tetragonal actinium zinc protactinium nitride AcZnPa2N5 (I4/mcm); HSE; computed E_gap: 1.51 eV